Computed values

crystal & space group & case & theory & remark & result \\
\hline
a-In–Ga–Zn–O with cation ratio In:Ga:Zn = 1:1:2 & - & O atom (bonded to 2 In, 1 Ga and 1 Zn; to 2 In and 1 Ga without the defect; 2.84 Å from the defect) at an O vacancy holding two H (charge 0; as two H on metals; the missing O was bonded to 2 In and 2 Zn; nearest metals Zn at 1.8 Å, In at 2.2 Å, In at 2.4 Å, Zn at 3.0 Å and Ga at 3.4 Å) & DFT (r2SCAN) & not checked against measurements; a learned potential made the glass; with the core hole its sign may differ & initial-state ΔBE(O 1s) vs. the O mean in the defect-free film 0.15 eV; O 1s binding energy shift in the initial-state approximation, relative to the same atom without the defect -0.02 eV \\
gas-phase reaction H2O + cyclo[CH2SiH2CH2SiH2] → CH3SiH2CH2SiH2OH & - & second reactant: a molecular model of a carbosilane ring of two Si; surface modeled: a low-k organosilicate & CCSD(T)//ωB97X-D3(BJ) & not checked against measurements & enthalpy of reaction at 298 K -173.4 kJ/mol \\
an adlayer of atomic Mo on Mo/N-terminated β-Mo2N(001) & - & 1.08 nm² cell & rev-vdW-DF2 & lies above a mixture of thinner and denser layers in rev-vdW-DF2 & Φ at 16.7 adsorbates per nm² 3.38 eV; q_Bader per adsorbate (average, 16.7 nm⁻²) 0.09 e \\
interstitial H in amorphous In-Ga oxide (In:Ga = 3:1) & - & - & HISS & a learned potential made the glass; not checked against measurements & sample-to-sample standard deviation of the transition level ε(+1/-1) between the lowest-energy sites of the respective charge states, with only the hydride counted at q = -1 0.17 eV \\
α-cristobalite SiO2(101) with 4.9 single silanols per nm² & - & F atom (in C2H5F4W; bonded to W) of the adsorbed product of the step O-WF5* + BEt3 → O-WEtF4* + BEt2F (earlier: WF6 binds at O-H and loses F as HF), coverage 0.61 per nm² & r²SCAN on r²SCAN+rVV10 geometries & the product may have lower forms; less sure, as electrons probably drifted into a level that the hole pulls down & q_Bader(F) with the core hole (hole charge included) 0.06 e; Bader electrons gained by the adsorbate upon core-hole creation (overestimates the charge transfer) 0.15 \\
AlN (wurtzite), Sc content 29.2% of cation sites & - & stress-free, one quasi-random Al34Sc14N48 cell & r²SCAN+rVV10 & this method missed its lab check & electromechanical coupling coefficient k_t² 17.4 % \\
β-Si3N4(0001) with 6.0 OH and 6.0 NH per nm², after replacing 0.7 OH per nm² by Cl & - & 1.50 nm² cell & r²SCAN+rVV10 & from a provisional projection; the starting surface has a lower form & ICOHP(Cl-Si), mean for added Cl bonded to 1 Si -7.38 eV; ICOBI bond index of the Cl–Si bonds, averaged over added Cl with Si coordination number 1 0.83 \\
bilayer of α-In2Se3 (fourfold side down) on α-In2Se3 (fourfold side up) in AcBbA AbBcA stacking & - & under a vertical pressure of 2 GPa, sites lettered from the bottom, anions in capitals & optB86b-vdW & not checked against measurements; a layer's own planes slip at some shifts, so it may keep its form only by symmetry; sensitive to the choice of valence shells & energy (enthalpy) relative to AcBbA BcCaB stacking 232.35 meV per unit cell; perpendicular distance between facing atomic planes of neighbouring layers 3.489 Å \\
tetragonal (P42/nmc) HfO2:Eu with Eu at a cation-site fraction of 6.25% and compensating V_O at an O-site fraction of 1.56% & - & stress-free, one quasi-random Hf30Eu2O63 cell & r²SCAN+rVV10 & not checked against measurements; the tetragonal cell is distorted, and is tetragonal only on average; the cell is held, and may deform if free & ⟨ε∞⟩ 4.72 \\
a-In–Ga–Zn–O with cation ratio In:Ga:Zn = 1:3:6 & - & Ga atom (bonded to 5 O at 1.88 to 2.06 Å), defect-free, quenched sample 3 & LAK on r²SCAN geometries & such values missed their lab check; a learned potential made the glass & gallium-71 quadrupolar coupling C_Q -6.7 MHz \\
SiZr2 & I4/mcm, #140 & Zr self-interstitial, in an open site, not as a dumbbell, lowest such form found & PBEsol + dilute-defect thermodynamics & not checked against measurements & apparent activation energy of defect formation at 300 °C in the perfectly stoichiometric compound 5.86 eV; effective formation energy at 300 °C with 0.2 at.% excess Si 6.67 eV; effective formation energy at 300 °C with 0.2 at.% excess Zr 4.85 eV \\
gaseous Ti(MeCp)Br3 & - & name: tribromo(methylcyclopentadienyl)titanium & r²SCAN-D4//ωB97X-D3(BJ) & not checked against measurements & vertical ionization energy 8.74 eV; adiabatic ionization potential 8.51 eV; vertical electron affinity 1.56 eV; EA (adiabatic) 2.03 eV; vertical photodetachment energy of the anion 2.20 eV \\